{"formula": "Tm3O4F", "sg": "R-3m, rhombohedral", "xc": "DFT-PBEsol", "bulk modulus [GPa]": 159}
{"formula": "Ta2VB2", "sg": "P4/mbm, tetragonal", "xc": "DFT-r2SCAN", "bulk modulus [GPa]": 278}
{"formula": "Re3Ni", "sg": "Pm-3m", "xc": "DFT-PBEsol", "bulk modulus [GPa]": 360}
{"formula": "ScC", "sg": "Pmmn", "xc": "DFT-r2SCAN", "bulk modulus [GPa]": 157}
{"formula": "Ca3Mg2Cu2Sb4", "sg": "P-3m1, trigonal", "xc": "DFT-r2SCAN", "bulk modulus [GPa]": 51}
{"formula": "Ga2PSe", "sg": "P6_3mc, hexagonal", "xc": "r2SCAN+rVV10", "bulk modulus [GPa]": 47}
{"formula": "TaTe", "sg": "P-6m2, hexagonal", "xc": "DFT-r2SCAN", "bulk modulus [GPa]": 138}
{"formula": "LaO(O2)", "sg": "Cmcm, orthorhombic", "xc": "DFT-r2SCAN", "bulk modulus [GPa]": 98}
{"formula": "NbMoO4", "sg": "P-42_1m, tetragonal", "xc": "r2SCAN+U", "bulk modulus [GPa]": 218}
{"formula": "Zn3BeS4", "sg": "Pmn2_1, orthorhombic", "xc": "DFT-r2SCAN", "bulk modulus [GPa]": 82}
{"formula": "Sc20Zr7N26", "sg": "R3m, rhombohedral", "xc": "DFT-r2SCAN", "bulk modulus [GPa]": 219}
{"formula": "Hf4CN3", "sg": "P3m1, trigonal", "xc": "DFT-PBEsol", "bulk modulus [GPa]": 269}
{"formula": "Hg2Si3O8", "sg": "P2_1/c, monoclinic", "xc": "DFT-r2SCAN", "bulk modulus [GPa]": 23}
{"formula": "YSiS3", "sg": "R-3, rhombohedral", "xc": "DFT-r2SCAN", "bulk modulus [GPa]": 23}
{"formula": "ZrV2O7", "sg": "R-3, rhombohedral", "xc": "DFT-r2SCAN", "bulk modulus [GPa]": 16, "lab value": "ZrV2O7 (β): bulk modulus 20.8 GPa"}
{"formula": "Rb4KTlCd2Ga2Se8", "sg": "P21", "xc": "DFT-r2SCAN", "bulk modulus [GPa]": 18}